Calculations on outward diffusion of F at the Al-terminated θ-CuAl2(001) surface (1.4 F atoms/nm², from its most stable site up to 2.15 Å deep to that on the surface) with r²SCAN+rVV10 + harmonic transition-state theory on rescaled rev-vdW-DF2 geometries and vibrations (remark: not checked against measurements) yield a log₁₀ rate constant (s⁻¹) at 200 °C of 3.9, a log₁₀ rate constant (s⁻¹) at 300 °C of 5.5 and a log₁₀ rate constant (s⁻¹) at 400 °C of 6.7.
Calculations on an O atom (of a hydroxyl; neighbours Ga at 1.97 Å (which has 4 O), Ga at 1.98 Å (5 O), In at 2.42 Å (6 O); H at 0.998 Å; 1.0 Å from the defect) at interstitial H (charge -1; as a hydroxyl; nearest metals Ga at 2.3 Å, Ga at 2.5 Å, Ga at 2.5 Å, Ga at 2.6 Å and In at 3.0 Å) in amorphous In-Ga oxide (In:Ga = 1:2) with LAK on r²SCAN geometries (remark: such values missed their lab check; a learned potential made the glass; metals trap two of the electrons, and in HSE06 such forms are almost never as stable as charge +1; includes a lasting rearrangement of the glass) yield a C_Q(¹⁷O) of -4.33 MHz and an electric field gradient asymmetry parameter of 0.80.
With RPBE on r²SCAN geometries, we obtain for Be_i in amorphous Cu₅₀Ta₅₀ (relaxed from the largest voids, mean over sites) (remark: the same calculation in r2SCAN missed its lab check; a learned potential made the glass; single hops understate the barrier to diffusion) a minimum migration energy for one hop of 0.65 eV.
With transition-state theory on PBEsol, we obtain for a single oxygen atom on the (110) face of iridium (remark: the same calculation in r2SCAN+rVV10 missed its lab check on barriers) a surface-diffusion hop rate per path, lowest-barrier direction, 25 °C of 0.022 s⁻¹, a surface-diffusion hop rate per path, lowest-barrier direction, 100 °C of 22 s⁻¹, a surface-diffusion hop rate per path, lowest-barrier direction, 250 °C of 56000 s⁻¹ and a surface-diffusion hop rate per path, lowest-barrier direction, 400 °C of 4.4e+06 s⁻¹.
Calculations on a tetragonal MoSi₂(112) slab with one atom of its terminating Si plane replaced by Sc with BEEF-vdW on rescaled rev-vdW-DF2 geometries (remark: the same calculation in rev-vdW-DF2 missed its lab check on pure metals) yield an E_f(Sc_Si) with respect to solid Sc and Si of -1.02 eV and a ΔE_seg (this site minus the equivalent site at 4.4 Å depth) of -1.92 eV.
With r²SCAN ΔSCF on r²SCAN+rVV10 geometries, we obtain for a surface Hf atom (bonded to 6 O, and to O of the adsorbate; 1.1 Å below the adsorbate-free surface's top heavy atom; one of 3 alike) beside intact adsorbed W(CO)6 on bare monoclinic HfO2(-111) (coverage 0.76 per nm²) (remark: its lab check passed, but had no case like this; less sure for a transition metal in a compound) a Hf 4f7/2 core-level shift with respect to the substrate line of 0.18 eV, an initial-state contribution to the Hf 4f7/2 core-level shift relative to the substrate peak of 0.15 eV and a final-state contribution to the Hf 4f7/2 core-level shift relative to the substrate peak of 0.03 eV.
With PBEsol ΔSCF on HSE06 geometries, we obtain for a Hf atom (bonded to 5 O at 1.95 to 2.12 Å; 2.1 Å from the defect's centre; 1.7 Å into the monoclinic HfO2 from the interface) at an O vacancy (charge +2; 0.8 Å into the monoclinic HfO2 from the interface) in a stack of monoclinic HfO2(001) on amorphous SiO2 (remark: atoms' shifts narrowly missed their lab check; one small model of the interface; the frozen core made Hf's shifts 21% too large in test molecules; not converged with the cell's size) a Hf 4f XPS chemical shift from the mean line inside the monoclinic HfO₂ layer of the defect-free stack of 1.05 eV and a Hf 4f core-level shift in the initial-state approximation, referenced to the average over interior sites of defect-free m-HfO₂ of 0.96 eV.
Calculations on ZnO (P63mc) with As on 6.25% of the Zn sites (2.6×10²¹ cm⁻³) (periodic array of neutral dopants, at the undoped r2SCAN lattice, site symmetry m, no spin-orbit coupling) with TASK on r²SCAN geometries (remark: not checked against measurements) yield a host-core-aligned shift of the valence band maximum (VBM) with doping of -0.011 eV, a remaining spectral weight at the top of the valence band of 66 %, an atom-projected weight of As at the valence band edge E_V of 0.1 %, a conduction-band shift ΔE_c relative to the undoped crystal, aligned at the host cores of 0.350 eV, a Bloch character retained by the conduction band edge of 80 % and a percentage contribution of arsenic to the conduction band minimum (CBM) of 6.0 %.
Calculations on a short-circuited SrVO₃(001)/ZrO₂(001)/SrVO₃(001) capacitor with a polar Pca2_1 film and SrO-terminated electrodes (8 cation planes thick, cubic perovskite SrVO3 strained to fit the film, abrupt single-domain model, polarization counted from cubic fluorite) with r²SCAN+rVV10 (remark: this method missed its lab check; the electrode is strained by up to 6.3%; sensitive to spin; includes any change in the interface's bonding) yield a change in electron barrier height on polarisation reversal (pointing away from the electrode minus towards it) of -0.57 eV and a λ_eff of -0.040 angstrom.
Calculations on the V_O-Hᵢ associate in theta-alumina (charge 0, spin 1/2, on the O site with 3 Al at a mean 1.79 Å, about Cs symmetry, nucleus: O with 4 Al at 1.80 to 1.99 Å, 1.8 Å from the atom with the most spin, mean of 2 alike) with HSE (remark: this charge is never the stable one) yield a ¹⁷O principal hyperfine coupling constant (smallest in magnitude) of -40.6 MHz, an intermediate-magnitude principal value of the ¹⁷O hyperfine tensor of -40.8 MHz, an oxygen-17 hyperfine interaction tensor eigenvalue farthest from zero of -56.7 MHz and a core contribution to the ¹⁷O Fermi contact term of 3.41 MHz.
With HSE, we obtain for the N_O-Hᵢ associate in rock-salt magnesium oxide (charge +1, spin 1/2, about Cs symmetry, nucleus: N with 1 H at 1.02 Å and 6 Mg at 2.17 to 2.30 Å, part of the defect and with the most spin) a p-projected spin magnetization within the atom's PAW sphere of 0.487 electrons.
Calculations on a 0°-twist heterobilayer with HfS₂ above GaS shifted laterally from AbbA BcA to AbbA CaB stacking (sites lettered from the bottom, anions in capitals, strained to a common lattice) with rev-vdW-DF2 (remark: not checked against measurements; this method probably binds layers somewhat too strongly) yield an interlayer binding energy (in AbbA BcA stacking) of 17.38 meV/Å², an energy barrier for interlayer sliding away from AbbA BcA stacking of 18.83 meV per unit cell, a sliding barrier per area (out of AbbA BcA stacking) of 1.669 meV/Å² and an E_b for sliding from AbbA CaB stacking of 7.20 meV per unit cell.
Calculations on t-phase ZrO₂ (space group P42/nmc) with 3.12 cation% Y and 3.12 cation% V (stress-free, one quasi-random Zr30YVO64 cell) with HSE06 on r²SCAN+rVV10 geometries (remark: the same calculation in r2SCAN+rVV10 missed its lab check) yield an energy relative to the polar orthorhombic Pca2_1 phase of -1.8 meV per formula unit.
Calculations on Y diffusion via vacancies in tetragonal niobium nitride Nb₄N₃ [I4/mmm] (on Nb's site, paired with a vacancy of Nb, rich limits set by the pure elements or spontaneous vacancies, ignoring other compounds) with RPBE on r²SCAN geometries (remark: the same calculation in r2SCAN missed its lab check; diffusion in real samples may be far faster) yield an E_a for diffusion, equilibrium c_v, Nb-rich of 4.89 eV and an E_a for diffusion, equilibrium c_v, N-rich of 3.52 eV.
With HSE, we obtain for S on Ge's site next to a vacancy of Ge in diamond-cubic Ge [Fd-3m] (at the measured lattice, charge +1, spin 1/2, about Cs symmetry, nucleus: Ge with 3 Ge at 2.47 to 2.54 Å, 3.52 Å from the atom with the most spin, mean of 2 alike) (remark: probably depends on the cell's size; sensitive to the k-mesh) an integrated spin magnetization in the atom's Voronoi volume of 0.049 electrons, an atomic s spin population ρ_s (PAW sphere) of 0.010 electrons, a p-projected spin magnetization within the atom's PAW sphere of 0.017 electrons and a d contribution to the site's PAW-sphere spin magnetisation of 0.002 electrons.
With r²SCAN-D4//ωB97X-D3(BJ), we obtain for the reactant complex of the gas-phase ligand exchange SiH(N(CH3)2)3 + Zn(C2H5)2 → Si(CH2CH3)(N(CH3)2)3 + ZnH(C2H5) (singlet) (remark: not checked against measurements) a relative enthalpy at 298 K (vs. separated reactants) of -33.5 kJ mol⁻¹.
With RPBE + transition-state theory with a kT/h prefactor, we obtain for a Si dangling bond (backed by two C and one N) near the interface of nitrided SiO2 on 4H-SiC(11-20) (0.6 Å into the 4H-SiC from interface 1, total charge 0, reaction: Si• + H2O → Si-OH + H) (remark: one path at one site in one model; the bonds that change differ from those named; not checked against measurements) a zero-point-corrected log10 of the reverse reaction rate in s⁻¹ at 125 °C of 5.2 and a zero-point-corrected log10 of the reverse reaction rate in s⁻¹ at 400 °C of 8.6.
Calculations on a Zn atom (bonded to 4 O; 2.35 Å from the defect) at interstitial H (charge -1; as a hydroxyl; nearest metals Zn at 2.3 Å, Zn at 2.5 Å, Zn at 2.5 Å, Zn at 2.6 Å and Ga at 2.9 Å) in amorphous 1:1:4 indium-gallium-zinc oxide with HSE06 on r²SCAN geometries (remark: such values missed their lab check; a learned potential made the glass; it may ionize in a larger cell; metals trap two of the electrons, and in HSE06 such forms are almost never as stable as charge +1; includes a lasting rearrangement of the glass) yield a ⁶⁷Zn C_Q of -27.4 MHz.
With HSE, we obtain for Sn on Zn's site in MgZnSe2 [P-4m2] (an ordered alloy) (remark: the host's gap may be too narrow) a (2+/+) double donor level above the valence band of 1.33 eV, a (2+/+) double donor level below the conduction band of 1.61 eV, a (+/0) donor level above the valence band of 1.63 eV and a donor ionization energy (+/0) of 1.31 eV.
Calculations on the Ge_Si-P_Si associate in beta-silicon nitride [P6₃/m] (net spin 1 μB at charge 0 and 0 μB at charge -1, in a metastable form at charge -1) with DD-r²SCAN (remark: one charge is never the lowest (negative U); such values missed their lab check) yield a vertical emission energy for radiative electron capture at charge state 0 of 0.56 eV, a vertical electron photoionization energy of the defect in charge state -1 of 3.69 eV, a classical (Franck-Condon) emission energy for radiative hole capture at charge -1 of 3.26 eV and a vertical absorption energy for exciting a valence band electron to the defect at charge 0 of 6.39 eV.
With HSE, we obtain for Oᵢ in monoclinic gallium oxide (net spin 0 μB at charge 0 and 1 μB at charge -1, in a metastable form at charge 0) (remark: one charge is never the lowest (negative U); one vibration describes it poorly; from an extrapolated curve; such barriers missed their lab check, and real ones can be far lower) an electron capture barrier E_b (classical, CCD, initial charge state q = 0) of 0.86 eV and a ΔE_b for e⁻ capture (Marcus), initial charge state 0 of 0.60 eV.
Calculations on an O vacancy near the interface of ZrO2/SiO2 on Si(001) (0.1 Å into the amorphous ZrO2 from interface 3, the second interface of SiO2 with ZrO2, at a site bonded to 1 Si + 2 Zr) with HSE (remark: one site in one model; a metastable level; a lower structure may be missing; this method missed its lab check) yield a trap energy E_T − E_V for the +2/+1 transition, referenced to the Si valence band of 1.10 eV, a thermodynamic transition level (+2/+1), energy below the conduction band minimum of Si of 0.03 eV, an E_t − E_v (+2/+1), a-ZrO₂ of 4.39 eV, an E_C − E_t (+2/+1, a-ZrO₂) of 0.67 eV, an E_t − E_v (+2/+1), a-SiO₂ of 4.95 eV and an E_C − E_t (+2/+1, a-SiO₂) of 2.53 eV.
With LDA, we obtain for an anatase cell of 16 TiO₂ units in which boron replaces 1 of the titanium atoms and fluorine replaces 1 of the oxygen atoms (lowest arrangement found, stress-free, space group P1, the ideal anatase cell's axes a ≤ b, single domain at 0 K and fixed strain) (remark: the same calculation in r2SCAN+rVV10 missed its lab check; the cell is polar, so this may be a frozen ferroelectric's response) an avg. static dielectric constant κ of 39.4, a static dielectric tensor component ε_aa of 48.7, a static ε_r along b of 44.0 and a c-axis static dielectric constant of 25.4.
Calculations on the reaction CH3* + H* → CH4(g) (recombinative desorption) at facing atoms of two dimer rows (Ge-CH3 and Sn-H) on H/Ge(001)-(2×1), H-covered everywhere but the reaction site (2.56 nm² cell) with transition-state theory on RPBE//r²SCAN+rVV10 (remark: r2SCAN+rVV10 missed its lab check on barriers) yield a log10(k/s⁻¹) at 300 °C of -3.7, a log10(k/s⁻¹) at 400 °C of -1.2 and a log10(k/s⁻¹) at 500 °C of 0.7.
Calculations on the transition state of the gas-phase reaction HfCpCl3 + cyclo[CH2SiH2CH2SiH2] → Hf(CH2SiH2CH2SiH2(cyclo[CHCHCHCHCH]))Cl3 (singlet path; second reactant: a molecular model of a carbosilane ring of two Si; surface modeled: a low-k organosilicate) with ωB97X-D3(BJ) (remark: another of the model's groups binds in the highest saddle, which may lie too low) yield a length of the additional Hf-H bond between the two reactants of 2.15 angstrom and a Mayer bond order of the additional Hf–H bond between the two reactants of 0.23.
Calculations on interstitial Cu in zinc-blende GaP [F-43m] (charge +1) with r²SCAN + T-matrix (remark: not checked against measurements; the defect's scattering is probably a little low; a charged defect's resonance can depend on the cell's size) yield a lowest phonon resonance frequency (sharp or broad resonance) in the scattering phase shifts of 1.9 THz.
With optB86b-vdW on r²SCAN geometries, we obtain for Mn on Al's site in Ti2AlN [P63/mmc] (remark: not checked against measurements) a Mn impurity formation energy, referenced to bulk Mn and bulk Al of 1.37 eV.
With DD-r²SCAN, we obtain for V_Cd in sphalerite-type cadmium telluride (net spin 1 μB at charge -1 and 0 μB at charge -2) (remark: one charge is never the lowest (negative U)) a (-/2-) double acceptor level above the valence band of 0.55 eV and a (-/2-) double acceptor level below the conduction band of 1.25 eV.
Calculations on P_Mg in cubic magnesium zinc selenide MgZn₃Se₄ [P4̄3m] (an ordered alloy, in the growth that favours it most, with chemical potentials relative to the elements of 0 eV for P and -2.59 eV for Mg) with r²SCAN with HSE06 band edges (remark: not checked against measurements) yield a defect formation energy at the valence band maximum (q = +2) of 0.18 eV, a defect formation energy at the valence band maximum (q = +1) of 0.79 eV, a defect formation energy at the valence band maximum (q = 0) of 2.53 eV, a defect formation energy at the valence band maximum (q = -1) of 4.67 eV, a defect formation energy at the valence band maximum (q = -2) of 7.55 eV and an energy of defect formation with the Fermi level at the gap centre of 2.11 eV.
Calculations on subsurface interstitial H under the ferromagnetic Ni(111) surface (the most weakly bound atom of an adsorbed layer of 14.7 H atoms/nm² (7 per cell), with the others left on the surface, most stable site 2.15 to 4.3 Å deep) with rev-vdW-DF2 yield a H height above the topmost atoms of the clean surface of -2.98 angstrom, a nearest-neighbor H–Ni distance of 1.78 angstrom, a distance d_H–H to the nearest neighbouring H of the overlayer of 4.19 angstrom, a q_Bader(H) of -0.17 e and a Δm of the slab of -3.6 μ_B.
Calculations on B on Si's site next to interstitial Na in alpha-quartz SiO2 [P3221] (charge +1, spin 1/2, about C1 symmetry, nucleus: O with 1 B at 1.36 Å and 1 Si at 1.61 Å, 2.8 Å from the atom with the most spin) with HSE (remark: not fully relaxed) yield an isotropic hyperfine parameter a for ¹⁷O of -2.69 MHz, an anisotropic ¹⁷O hyperfine coupling constant b (A∥ = a + 2b) of -3.39 MHz, a quadrupolar coupling constant χ of oxygen-17 of -6.28 MHz, an asymmetry parameter η of 0.58, an integrated spin magnetization in the atom's Voronoi volume of 0.017 electrons and a p-projected spin magnetization within the atom's PAW sphere of 0.015 electrons.
With HSE06 ΔSCF on r²SCAN+rVV10 geometries, we obtain for a C atom (in C2H6Al; bonded to 3 H and Al; C-Al 1.98 Å) of the adsorbed product of the step AlMe3 → AlMe2* + Me* on clean InP(110) surface (coverage 0.68 per nm²) (remark: not checked against measurements; the product may have lower forms) a C 1s BE shift from the vapor-phase AlMe3 value for C with bonds to 3 H and Al of -0.94 eV.